Simulation summary

B2 CoSi by revPBE (remark: doubtful: it includes the strain energy of another functional's geometry) => energy relative to the P213 phase 204.0 meV atom⁻¹